Calculated properties

| compound | case | method | remark | log10(k_Eyring/s⁻¹) per bond at 80 °C with 1 mol/L etchant |
|---|---|---|---|---|
| the aqueous cleavage of the Si-Si bond of SiF3-SiH2CH3 (a cluster model of carbon-doped silicon) by HF | 3 further explicit waters, etchant at 1 mol/L, associative path | DLPNO-CCSD(T)/CBS//B3LYP-D4 plus ωB97M-V/SMD solvation | this method missed its lab check; the change with temperature is unreliable | -9.3 |
| aqueous cleavage of the Ti-N bond of Ti(OH)3-NHTi(OH)3 (a cluster model of the oxidised surface of a nitride of Ti) by NH2OH (by its O) | 3 further explicit waters, etchant at 1 mol/L, a path on which the metal first binds the new group | LC-ωPBE-D3(BJ)/SMD//B3LYP-D4 | this method missed its lab check; the change with temperature is unreliable; rough, as its top isn't a saddle; the metal has fewer neighbors than in many solids, so may react far more easily than its film; the metal may hold too few waters; ωB97M-V's barriers on metals are below measured ones; forms with a further bridge, which can be much lower, were left out | 9.5 |
| the aqueous cleavage of the Ge-Ge bond of Ge(OH)F2-GeH3 (a cluster model of germanium) by HF | 3 further explicit waters, etchant at 1 mol/L, associative path | ωB97M-V/C-PCM//B3LYP-D4 | this method missed its lab check; the change with temperature is unreliable; ωB97M-V's barriers for Ge and SiGe are far above those from measured etch rates | -18.4 |
| the aqueous cleavage of the Ga-O bond of Ga(OH)2(H2O)-OGa(OH)2(H2O) (a cluster model of Ga2O3) by F⁻ | 3 further explicit waters, etchant at 1 mol/L, a path on which the metal first binds the new group | ωB97M-V/C-PCM//B3LYP-D4 | this method missed its lab check; the change with temperature is unreliable; the metal has fewer neighbors than in many solids, so may react far more easily than its film; the metal may hold too few waters; ωB97M-V's barriers on metals are below measured ones; forms with a further bridge, which can be much lower, were left out | 9.5 |